Calculated properties

SnCd2GeO6 (R3), neutral antisite tin on the germanium sublattice, 40-atom cell, from the pure elements by DFT (PBE) -> formation energy 0.07 eV